With B2GP-PLYP-D3(BJ)//ωB97X-D3(BJ), we obtain for dissociative ionization of gaseous MoCl<sub>5</sub>(OH) to MoCl<sub>5</sub>⁺ + OH + 2e⁻ by electron impact (remark: not checked against measurements) a 0 K thermochemical limit for the reaction of 11.06 eV.
Calculations on the gas-phase ion-pair formation e⁻ + RuCp(SiH3)(CO) → Ru(SiH3)(CO)⁺ (rearranged) + Cp⁻ + e⁻ with PBE0-D3(BJ)//ωB97X-D3(BJ) (remark: not checked against measurements) yield a 0 K thermochemical limit for the reaction of 9.60 eV.
With B2GP-PLYP-D3(BJ)//ωB97X-D3(BJ), we obtain for dissociative electron attachment to gas-phase HOCH<sub>2</sub>CH<sub>2</sub>OH forming OH⁻ and CH<sub>2</sub>CH<sub>2</sub>OH (parent molecule: ethylene glycol) (remark: not checked against measurements) a 0 K thermochemical limit for the reaction of 2.22 eV.
With B2GP-PLYP-D3(BJ)//ωB97X-D3(BJ), we obtain for the gas-phase dissociative ionization e⁻ + Nb(O)Me3 → Nb(O)Me2 + CH3⁺ + 2 e⁻ (remark: not checked against measurements) a 0 K thermochemical limit for the reaction of 12.87 eV.
With CCSD(T)//ωB97X-D3(BJ), we obtain for the gas-phase dissociative ionization e⁻ + BEt2Cl → BEtCl + C2H5⁺ + 2 e⁻ (remark: not checked against measurements) a 0 K thermochemical limit for the reaction of 12.42 eV.
With ωB97M-V//ωB97X-D3(BJ), we obtain for the gas-phase dissociative ionization e⁻ + BiF5 → BiF4 + F⁺ + 2 e⁻ (remark: not checked against measurements) a 0 K thermochemical limit for the reaction of 19.94 eV.
Calculations on the gas-phase dissociative ionization e⁻ + GeO(OH)2 → GeO(OH) + OH⁺ + 2 e⁻ with CCSD(T)//ωB97X-D3(BJ) (remark: not checked against measurements) yield a 0 K thermochemical limit for the reaction of 16.96 eV.
Calculations on the gas-phase ion-pair formation e⁻ + GaMe(vinyl) → GaMe⁺ + C2H3⁻ + e⁻ with r2SCAN-D4//ωB97X-D3(BJ) (remark: not checked against measurements) yield a 0 K thermochemical limit for the reaction of 9.02 eV.
Calculations on the gas-phase dissociative ionization e⁻ + SiCpH2 → SiH2 + Cp⁺ + 2 e⁻ with PBE0-D3(BJ)//ωB97X-D3(BJ) (remark: not checked against measurements) yield a 0 K thermochemical limit for the reaction of 10.46 eV.
Calculations on the gas-phase dissociative electron attachment e⁻ + ReO2(NMe2) → ReO2 + NMe2⁻ with ωB97M-V//ωB97X-D3(BJ) (remark: not checked against measurements) yield a 0 K thermochemical limit for the reaction of 3.98 eV.
With B2GP-PLYP-D3(BJ)//ωB97X-D3(BJ), we obtain for the gas-phase dissociative ionization e⁻ + GaCl → Ga + Cl⁺ + 2 e⁻ (remark: not checked against measurements) a 0 K thermochemical limit for the reaction of 17.63 eV.
Calculations on the gas-phase dissociative electron attachment e⁻ + CBrI3 → CI3 + Br⁻ with PBE0-D3(BJ)//ωB97X-D3(BJ) (remark: not checked against measurements) yield a 0 K thermochemical limit for the reaction of -1.17 eV.